DFT results

formula	symmetry	system	theory	remark	result
Ge dangling bond (backed by two Ge and one Si) with added OH near the interface of SiO2 on relaxed Si0.25Ge0.75(001)	-	located in Si$_{0.25}$Ge$_{0.75}$, interface 2 at a distance of 0.5 Å	TASK	one site in one model; one charge is only metastable; a lower structure may be missing; the passivant doesn't stay bonded at the defect; the defect moves or rebonds away from this site; its rebonding leaves an atom further out short of a bond; its depth differs with its charge; the same calculation in HSE06 missed its lab check	trap energy E$_T$ − E$_V$ for the 0/-1 transition, with respect to the Si$_{0.25}$Ge$_{0.75}$ valence band 1.43 eV
a free-standing (111) film of 3 cation layers cut from polar orthorhombic (Pca21) Hf0.5Zr0.5O2	-	polar axis c, Hf and Zr in alternate planes, with 4 H2O taken up on each face and 1 × (H⁺ taken off on the positive face and H⁺ added on the negative face) per 45 Å² cell	one-shot HSE06 on r2SCAN+rVV10 orbitals and geometries	not checked against measurements	energy with respect to the bulk monoclinic (P21/c) phase and isolated H$_2$O at 0 K -28.1 meV per cation
one O2 molecule on free-standing pristine monolayer InSe	-	-	HSE06-D3(BJ) on r2SCAN+rVV10 geometries	r2SCAN+rVV10 missed its lab check on the few such cases measured; the gas bonds to the opening on its way, and may stay there; the molecule can also react with the sheet; partly strain, at r2SCAN+rVV10's lattice constant	permeation transition-state energy relative to the gas phase 3.32 eV; ΔE‡ for passage through the sheet from the physisorption well 3.42 eV
polar Pca2_1 Hf$_{0.5}$Zr$_{0.5}$O$_2$(001) slab between the (110) faces of two silver electrodes shorted together	-	idealized single-domain stack with sharp interfaces, ordered alloy film of 8 cation planes, its in-plane lattice imposed on cubic close-packed Ag, polarization taken as the change from cubic fluorite	r2SCAN+rVV10	this method missed its lab check; the electrode is strained by up to 6.8%; an electrode reconstructed; includes any change in the interface's bonding	n-type SBH difference between polarization states (away from minus toward the electrode) 0.47 eV; effective screening length λ 0.043 Å
CuAu-I ordered InGaAs2	P-4m2	Re on Ga's site, an ordered alloy, in its lowest form at each charge	DD-r2SCAN	not checked against measurements	E(0/1+) - E$_{VBM}$ 0.45 eV; dε(+1/0)/dP, referenced to the VBM -15 meV/GPa; pressure dependence of the (+1/0) level depth below E$_C$, d(E$_C$ − E$_T$)/dP 114 meV/GPa
ZrN	Fm$\bar{3}$m	stretched along [100] with all other stress components relaxed to a constant 8 GPa hydrostatic pressure, stress and strain in excess of their hydrostatic values	RPBE	-	tensile Cauchy stress σ at a strain of 1% 4.91 GPa; tensile Cauchy stress σ at a strain of 2.5% 11.4 GPa; tensile Cauchy stress σ at a strain of 5% 20.2 GPa; tensile Cauchy stress σ at a strain of 7.5% 26.5 GPa
3C-SiC	F$\bar{4}$3m	Co-on-Si substitution (Co$_\text{Si}$), total spin moment of 3 μB in the 0 charge state and 4 μB in the -1 charge state, with a metastable structure in the 0 charge state	DD-r2SCAN	the spin is unsure	ΔQ (0/-1) 0.80 amu^½ Å; largest atomic displacement between the 0 and -1 charge states 0.07 Å
non-crystalline Ga$_2$O$_3$	-	O atom (bonded to 3 Ga at 1.81 to 2.05 Å) (the lower in coupling of 2 such), quenched structure 8, no defects	HSE06 on r2SCAN geometries	such values missed their lab check; a learned potential made the glass	¹⁷O NMR quadrupolar coupling parameter C_Q 5.09 MHz
carbon substituted for silicon near the interface of SiO$_2$ with the (11$\bar{2}$0) face of 4H-SiC	-	2.1 Å from interface 2 in a-SiO$_2$, coordinated by 4 O	HSE06	one site in one model; not converged with the cell's size; this method missed its lab check; includes rebonding	ΔQ (+2/+1) 4.8 amu^½ Å
Ga vacancy (V_Ga) near the heterojunction of pseudomorphic Al$_{0.5}$Ga$_{0.5}$N with GaN(0001)	-	6.2-Å depth in GaN relative to interface 1, (0001) (Ga-polar) GaN face adjoining Al$_{0.5}$Ga$_{0.5}$N, bonded to 4 N atoms	TASK	one site in one model; a broken-symmetry spin state; the same calculation in HSE06 missed its lab check	defect effective U parameter centered on charge state 0 0.81 eV
anatase TiO$_2$	I4$_1$/amd	Co-on-Ti substitution (Co$_\text{Ti}$), charge +1, spin 1, about Cs symmetry, nucleus: Co with 6 O at 1.77 to 1.94 Å, part of the defect and with the most spin	HSE06	not checked against measurements; a lower, rearranged state exists	e²Qq/h (⁵⁹Co) -135 MHz; EFG asymmetry parameter η 0.30
Ge on Cu's site in amorphous Cu50Zr50	-	mean over sites	r2SCAN	not checked against measurements; a learned potential made the glass; only 2 sites gave a value; sites were chosen for an easy hop of the host's atom	attractive interaction energy with a neighbouring Cu vacancy (negative if repulsive) 0.06 eV